Calculated properties

| Formula | Symmetry | System | Theory | Remark | Result |
|---|---|---|---|---|---|
| SiC | P63mc | interstitial Na at the Si core of the basal 30° Shockley partial, 4H polytype, Burgers vector 1/3⟨1-100⟩, line along ⟨11-20⟩, glide plane (0001), core structure: glide set, with its core atoms paired along the line, one defect per 12.3 Å of line | HSE06 on r2SCAN geometries | not checked against measurements | ground-state charge of the core-segregated defect with E$_{F}$ at the middle of the band gap 1 e; ground-state charge of the defect in bulk material away from the dislocation, E$_{F}$ at the middle of the band gap 1 e |
| a-In–Ga–Zn–O with cation ratio In:Ga:Zn = 3:2:1 | - | O atom (bonded to 1 In, 1 Ga and 1 Zn at 1.84 to 2.00 Å), quenched structure 1, no defects | HSE06 on r2SCAN geometries | such values missed their lab check; a learned potential made the glass | oxygen-17 quadrupolar coupling C_Q 5.67 MHz |
| bare Cu(111) slab | - | Cl atom (bonded to As; one of 2 alike) of intact adsorbed AsCl3, adsorbate coverage of 1.14 per nm² | RPBE ΔSCF on r2SCAN+rVV10 geometries | its lab check passed, but had no case like this; at best metastable, as a reacted form is lower | chlorine 2p3/2 electron binding energy below the Fermi level after calibration against a single experimental peak 198.31 eV |
| bare Mo(110) slab | - | F atom (bonded to Mo, and to Mo of the surface; F-Mo 1.96 Å, F-surface Mo 2.23 Å; one of 2 alike) of intact adsorbed MoF6, adsorbate coverage of 0.89 per nm² | PBEsol ΔSCF on r2SCAN+rVV10 geometries | its lab check passed, but had no case like this; at best metastable, as a reacted form is lower | fluorine 1s electron binding energy below the Fermi level after calibration against a single experimental peak 685.03 eV |
| wurtzite-structure AlN containing 16.7 at.% magnesium and 16.7 at.% hafnium relative to total cations | - | (0001) film, 0% biaxial strain, one Al$_{32}$Mg$_{8}$Hf$_{8}$N$_{48}$ SQS | r2SCAN+rVV10 | - | volumetric mass density 4.789 g/cm³; effective polar phonon frequency for E ⊥ c 610 cm^-1; effective polar phonon frequency along c 504 cm^-1 |
| gas-phase bond fission of MoOS$_{2}$ yielding MoS$_{2}$ + O | - | - | PBE0-D3(BJ)//ωB97X-D3(BJ) | not checked against measurements | dissociation energy at 0 K 5.64 eV |
| Ru(EtCp) adsorbed on Ru(0001) | - | - | rev-vdW-DF2 | - | q$_{Bader}$(ads) 0.11 e; work function change upon adsorption at one adsorbate per 1.02 nm² -0.99 eV; highest adsorbate normal-mode frequency (harmonic approximation) 3157 cm^-1 |
| vdW heterobilayer (top layer PtSe$_{2}$, bottom layer HfS$_{2}$, 0° twist, AbC AbC stacking) | - | site letters run upward, cations lowercase and anions uppercase, layers constrained to equal in-plane lattice constants | rev-vdW-DF2 | not checked against measurements | VB edge position relative to E$_{vac}$ on the upper side -5.767 eV; CBM vs. vacuum (top surface) -5.340 eV |